## D023 Pd3In, after r2SCAN structural relaxation
r²SCAN+SOC + Boltzmann transport with a constant mean free path results
remark: the same calculation in r2SCAN missed its lab check
apparent carrier density from the size of the mean Hall coefficient at 295 K: 0.574 ×10²² cm⁻³
Hall mobility at 295 K per nm of mean free path: 3.50 cm²/(V s)

## cubic perovskite ScRh3B, after r2SCAN structural relaxation
PBEsol + Boltzmann transport with a constant mean free path results
remark: the same calculation in r2SCAN missed its lab check
apparent carrier density from the size of the mean Hall coefficient at 295 K: 4.90 ×10²² cm⁻³
Hall mobility at 295 K per nm of mean free path: 1.05 cm²/(V s)

## full-Heusler Ni2HfSn (space group Fm-3m), r2SCAN structure
HSE06 + Boltzmann transport with a constant mean free path results
remark: the same calculation in r2SCAN missed its lab check
apparent carrier density from the size of the mean Hall coefficient at 295 K: 1.66 ×10²² cm⁻³
Hall mobility at 295 K per nm of mean free path: 2.39 cm²/(V s)

## LaNiPO (space group P4/nmm), after r2SCAN structural relaxation
r²SCAN+SOC + Boltzmann transport with a constant mean free path results
remark: the same calculation in r2SCAN missed its lab check; so anisotropic that a polycrystal's value can lie far from the mean; numerically unsure, as it hardly conducts in one direction
apparent carrier density from the size of the mean Hall coefficient at 295 K: 15.7 ×10²² cm⁻³

## Heusler Ni2VGa, after r2SCAN structural relaxation
LAK + Boltzmann transport with a constant mean free path results
remark: the same calculation in r2SCAN missed its lab check; the lattice has imaginary phonons at 295 K in one or more functionals
apparent carrier density from the size of the mean Hall coefficient at 295 K: 2.43 ×10²² cm⁻³
Hall mobility at 295 K per nm of mean free path: 2.32 cm²/(V s)

## ScNiSn (space group Pnma), r2SCAN structure, axes b < a < c
HSE06 + Boltzmann transport with a constant mean free path results
remark: the same calculation in r2SCAN missed its lab check; so anisotropic that a polycrystal's value can lie far from the mean
apparent carrier density from the size of the mean Hall coefficient at 295 K: 1.71 ×10²² cm⁻³
Hall mobility at 295 K per nm of mean free path: 2.06 cm²/(V s)

## YNiGe2 (space group Cmcm), r²SCAN meta-GGA geometry, axes labelled b, c, a from longest to shortest
r²SCAN+SOC + Boltzmann transport with a constant mean free path results
remark: the same calculation in r2SCAN missed its lab check
apparent carrier density from the size of the mean Hall coefficient at 295 K: 2.48 ×10²² cm⁻³
Hall mobility at 295 K per nm of mean free path: 1.69 cm²/(V s)

## RbAg5Se3 (space group P4/nbm), after r2SCAN structural relaxation
LAK + Boltzmann transport with a constant mean free path results
remark: the same calculation in r2SCAN missed its lab check; its Fermi surface is small, so slight doping could change this greatly; so anisotropic that a polycrystal's value can lie far from the mean
apparent carrier density from the size of the mean Hall coefficient at 295 K: 0.00407 ×10²² cm⁻³
Hall mobility at 295 K per nm of mean free path: 9.87 cm²/(V s)

## copper cobalt sulfide (space group Fd-3m), after r2SCAN structural relaxation
HSE06 + Boltzmann transport with a constant mean free path results
remark: the same calculation in r2SCAN missed its lab check
apparent carrier density from the size of the mean Hall coefficient at 295 K: 0.916 ×10²² cm⁻³
Hall mobility at 295 K per nm of mean free path: 3.31 cm²/(V s)

## CaAgBi (space group P63/mmc), after r2SCAN structural relaxation
HSE06 + Boltzmann transport with a constant mean free path results
remark: the same calculation in r2SCAN missed its lab check; without dispersion, so weakly bound layers or chains may lie too far apart; its Fermi surface is small, so slight doping could change this greatly; the mean Hall coefficient's sign depends on the scattering that is assumed; so anisotropic that a polycrystal's value can lie far from the mean
apparent carrier density from the size of the mean Hall coefficient at 295 K: 0.00655 ×10²² cm⁻³
Hall mobility at 295 K per nm of mean free path: 5.38 cm²/(V s)

## Ca2Pt2Ge (space group C2/c), r2SCAN-relaxed structure, b < c < a
HSE06 + Boltzmann transport with a constant mean free path results
remark: the same calculation in r2SCAN missed its lab check; the mean Hall coefficient's sign depends on the scattering that is assumed; so anisotropic that a polycrystal's value can lie far from the mean
apparent carrier density from the size of the mean Hall coefficient at 295 K: 16.4 ×10²² cm⁻³
Hall mobility at 295 K per nm of mean free path: 0.198 cm²/(V s)

## Ta5Ni4P4 (space group I4/m), r2SCAN structure
LAK + Boltzmann transport with a constant mean free path results
remark: the same calculation in r2SCAN missed its lab check
apparent carrier density from the size of the mean Hall coefficient at 295 K: 2.48 ×10²² cm⁻³
Hall mobility at 295 K per nm of mean free path: 1.05 cm²/(V s)